First-principles data

[r2SCAN+rVV10] CF₂ on free-standing single-layer h-BN, coverage 0.74 per nm², intact: shortest nonbonded distance from adsorbate C to surface N = 2.92 Å, largest change in C-F bond length on adsorption = 0.004 Å
[ωB97M-V/SMD//B3LYP-D4 with no outer waters] aqueous [Mn(HO2)2(H2O)4], octahedral, sextet, ligand bound by 2 O, protonated at O ×2; ligand, in any protonation state: peroxide: intrinsic atomic orbital charge on Mn = 1.42 e, mean intrinsic atomic orbital charge per HO2 ligand = -0.78 e, mean intrinsic atomic orbital charge per water ligand = 0.03 e, intrinsic atomic orbital charge on the most positive H = 0.428 e, spin population on Mn = 4.77
[r2SCAN with semicore states] indium gallium oxide (amorphous, 1 In per 1 Ga), O atom (bonded to 2 In and 2 Ga at 1.88 to 2.37 Å), defect-free, quenched sample 3 (remark: such values missed their lab check; a learned potential made the glass): quadrupole coupling C_Q of ¹⁷O = -2.29 MHz
[r2SCAN meta-GGA] the hcp Ru(0001) / 14.7 O atoms per nm² / CsCl-type NiAl(110) junction, listed from the bottom up, matched at 13:7 surface cells, strained by up to 1.1%, close-packed rows parallel (remark: an idealized interface; a lower structure may exist): mean Bader charge of the interlayer's O atoms = -1.65 e, shortest O-Al distance = 1.77 Å, shortest O-Ni distance = 1.91 Å, shortest O-Ru distance = 2.16 Å
[r2SCAN+rVV10] scandium-doped wurtzite GaN (50% of cation sites) with dopants filling consecutive basal planes in turn, stress-free, Ga24Sc24N48 cell (remark: this method missed its lab check): optical permittivity perpendicular to c = 6.00, optical permittivity along c = 5.93
[optB88-vdW//rev-vdW-DF2] breakdown of Hf(NH₂)Cl already adsorbed on Hf/N-terminated HfN(100) into HfCl* and NH₂* (remark: the same calculation in rev-vdW-DF2 missed its lab check; the program warned about an electronic state): activation barrier from the adsorbed reactant = 1.51 eV
[DFT-LDA] monoclinic HfO₂ (P21/c) in which aluminum takes 6.25% of the metal sites by successively filling neighboring metal planes normal to the polar phase's c axis and is compensated by vacancies at 1.56% of the oxygen positions, stress-free, Hf30Al2O63 cell (remark: not checked against measurements): energy relative to the polar Pca21 phase = -41.7 meV per formula unit
[r2SCAN+rVV10] Si0.5Ge0.5(100)-(2×1), with one F on each dimer atom, etch step (*Si)SiF3 + F(g) → *Si• + SiF4(g) (F• breaking the last Si-Si back bond; once the site has reacted with 2 F2), at a site where one Si atom starts bonded to F at 1.56, F at 1.59, F at 1.60, Si at 2.34 Å, 1.22 nm² cell (remark: one random arrangement of the alloy): zero-point correction to the reaction energy (from the separated reactants to the separated products) = 0.05 eV
[transition-state theory on rev-vdW-DF2//r2SCAN+rVV10] a-Al₂O₃ with a surface OH coverage of 7.2 per nm², WCl5 adsorbed on a full inhibitor layer of acetic acid (bound by AcOH + OH* → C2H3O2* + H2O; 5.4 per nm²), less one molecule per cell,, 1.11 nm² cell (remark: not checked against measurements; one patch of a glass that a learned potential made; the reference layer relaxed to a lower form; the slab has a lower form; with estimated vibrations): Arrhenius activation energy of molecular desorption (400 °C) = 1.24 eV, log10 of the rate constant of molecular desorption in s⁻¹ (250 °C) = 6.1, log10 of the rate constant of molecular desorption in s⁻¹ (400 °C) = 8.8, log10 of the rate constant of molecular desorption in s⁻¹ (550 °C) = 10.5
[r2SCAN+rVV10] Cu₂O(100) with a bridging OH density of 5.6 nm⁻², as a model of the native oxide on Cu, reaction Ti(NMe2)4 → Ti(NMe2)3* + NMe2* (with further changes of bonds; Ti(NMe2)4 = tetrakis(dimethylamido)titanium), 1.43 nm² cell (remark: not checked against measurements; other bonds change too): reaction energy (from the separated reactants to the adsorbed products) = -2.04 eV
[r2SCAN meta-GGA] Ti at the coincidence interface of Ru(0001) with Al-terminated α-Al2O3(0001), substituting for Ru 1.0 Å from the interface plane, one solute atom per 0.76 nm², matched at 3:1 surface cells, rotated by 30°, Al2O3 strained by -1.6% and -1.6% (remark: not checked against measurements; an idealized interface, with no sites tried inside the Al2O3; the cell's two interfaces act on each other across the thin layer): segregation energy from a substitutional site in bulk Ru (negative if bound) = -0.63 eV
[transition-state theory on ωB97M-V//PBE0-D3(BJ)] gas-phase reaction SnI4 + H2S → SnI3(SH) + HI (remark: not checked against measurements; the barrier from the reactants' complex may be much higher): log10 of the rate per molecule in s⁻¹ under 100 Pa of the co-reactant (200 °C) = -8.7, log10 of the rate per molecule in s⁻¹ under 100 Pa of the co-reactant (300 °C) = -6.6, log10 of the rate per molecule in s⁻¹ under 100 Pa of the co-reactant (400 °C) = -5.1
[RPBE//r2SCAN+rVV10] bare anatase TiO₂(101), reaction Ti* + 4 Hacac(g) → Ti vacancy holding 4 H + Ti(acac)4(g) at a top Ti atom (originally bonded to 5 O), 1.55 nm² cell (remark: r2SCAN+rVV10 missed its lab check on which materials etch): overall reaction energy per atom removed = 1.09 eV
[r2SCAN with HSE06 band edges] ferroelectric lithium niobate, N_O (remark: the host's gap is unsure; this method missed its lab check): transition level above valence band (+4/-1) = 2.22 eV, transition level below conduction band (+4/-1) = 2.81 eV
[HSE06 hybrid DFT] Cu3Sn (P63/mmc) (remark: not checked against measurements): product ρλ of resistivity and mean free path (constant mean free path, along a) = 10.1 ×10⁻¹⁶ Ω m², product ρλ of resistivity and mean free path (constant mean free path, along c) = 9.84 ×10⁻¹⁶ Ω m², product ρλ of resistivity and mean free path (constant mean free path, averaged over directions) = 9.98 ×10⁻¹⁶ Ω m²
[rev-vdW-DF2] a 2-atom Mo cluster on Si(100)-(2×1), with one OH and one H on each dimer, and every OH on the same side of the row, lowest form found, including any reaction with the surface (remark: the same calculation in r2SCAN+rVV10 missed its lab check; an atom lies within the surface; it reacts with the surface, and a lower structure may well be missing): energy per atom relative to the bulk metal = 2.65 eV, binding energy per atom against free atoms (positive if bound) = 4.11 eV